AlB₆Sb₇ in Fmm2 by PBE+D3(BJ) -> formation energy per atom 0.87 eV/atom
InAlSb₂ in Pmn2₁ by PBEsol -> cell volume per atom 31.8 Å3/atom